With TASK, we obtain for N on Si's site with added H near the interface of nitrided SiO2 on Si(001) (7.6 Å into the Si from interface 1) (remark: one site in one model; shallow levels aren't counted; the passivant doesn't stay bonded at the defect) a charge state of lowest formation energy over the whole Si band gap of 0.00 e.
With G0W0@ωB97X-D3(BJ)//ωB97X-D3(BJ), we obtain for gaseous SnEtCl2 (name: dichloro(ethyl)tin) (remark: not checked against measurements) a negative of the energy of occupied level 1 relative to vacuum, counted from the highest, degenerate levels grouped of 8.8 eV, a negative of the energy of occupied level 2 relative to vacuum, counted from the highest, degenerate levels grouped of 10.6 eV, a negative of the energy of occupied level 3 relative to vacuum, counted from the highest, degenerate levels grouped of 11.2 eV, a negative of the energy of occupied level 4 relative to vacuum, counted from the highest, degenerate levels grouped of 11.5 eV, a negative of the energy of occupied level 5 relative to vacuum, counted from the highest, degenerate levels grouped of 11.8 eV and a negative of the energy of occupied level 6 relative to vacuum, counted from the highest, degenerate levels grouped of 12.1 eV.
With HSE06 on r2SCAN geometries, we obtain for a Zn atom (bonded to 4 O; 3.46 Å from the defect) at an O vacancy with one H 2.1 Å away (charge -1; as H on metal; the missing O was bonded to 2 In and 2 Zn; the metals nearest to the vacant site are Zn at 1.7 Å, In at 2.0 Å, Zn at 2.3 Å, In at 2.6 Å and Zn at 2.6 Å) in amorphous In-Zn-O with In:Zn = 1:3 (remark: such values missed their lab check; a learned potential made the glass; it may ionize in a larger cell; metals trap two of the electrons, and in HSE06 such forms are almost never as stable as charge +1) a C_Q(⁶⁷Zn) of 20.7 MHz.
With LAK on r2SCAN geometries, we obtain for an O atom (bonded to 1 Ga and 2 Zn; 3.42 Å from the defect) at interstitial H (charge -1; as a hydroxyl; nearest metals Ga at 2.5 Å, Ga at 2.8 Å, Ga at 2.8 Å, Ga at 2.8 Å and Zn at 3.2 Å) in amorphous Ga-Zn-O with Ga:Zn = 5:1 (remark: such values missed their lab check; a learned potential made the glass; metals trap two of the electrons) a ¹⁷O quadrupolar coupling constant C_Q of 4.95 MHz.
Calculations on a Zn atom (bonded to 4 O; 3.78 Å from the defect) at interstitial H (charge -1; as H on metal; nearest metals Zn at 1.6 Å, Ga at 2.9 Å, In at 3.0 Å, Zn at 3.0 Å and In at 3.5 Å) in amorphous In-Ga-Zn oxide (In:Ga:Zn = 2:1:2) with DFT-r2SCAN (remark: not checked against measurements; a learned potential made the glass; usually not the lowest form at this charge; without the cell's charged background, about 0.2 eV higher per unit of positive charge; with the core hole its sign may differ) yield an initial-state Zn 1s binding energy relative to the average for zinc in the defect-free film of -0.15 eV and a ΔE_B(Zn 1s, initial state) with respect to the same site in the defect-free cell of -0.12 eV.
With HSE06-D3(BJ)//r2SCAN+rVV10 with a ωB97M-V cluster correction, we obtain for the etch step (*O)3SiF + HF(g) → (*O)2SiF2 + *OH (HF breaking the Si-O back bond; biaxially strained by -4%) on α-cristobalite SiO₂(101) surface with 4.9 single silanols/nm² (computational cell spanning 1.50 nm² in the surface plane) (remark: not checked against measurements) an E_ads = E(surface + reactant) − E(surface) − E(reactant) of -0.65 eV and a relative energy of the product (separated reactants = 0) of 0.25 eV.
Calculations on a complex of Y-site Ca and O-site F in cubic Y₂O₃ (charge -1, spin 1/2, on the Y site with 6 O at a mean 2.28 Å, about C1 symmetry, nucleus: Y with 6 O at 2.24 to 2.38 Å, 3.82 Å from the atom with the most spin) with DD-PBE0 on HSE06 geometries (remark: hardly checked against measurements for such a metal; the orbital term is left out, and may be large; the isotropic part lacks core polarization) yield an isotropic hyperfine constant a of yttrium-89 of -24.3 MHz and an axial component b of the ⁸⁹Y hyperfine tensor (where A∥ = a + 2b) of -2.81 MHz.
With DFT-HSE06, we obtain for Sr on Hf's site next to W on Hf's site in HfZrO4 (Pc) (polar orthorhombic phase, Hf and Zr in alternate (001) planes, charge -2, spin 1, about C1 symmetry, nucleus: Zr with 7 O at 2.04 to 2.25 Å, 3.43 Å from the atom with the most spin) (remark: hardly checked against measurements for such a metal; the isotropic part lacks core polarization) a Zr-91 spin-dipolar hyperfine constant A_dip (A∥ = A_iso + 2A_dip) of 0.28 MHz.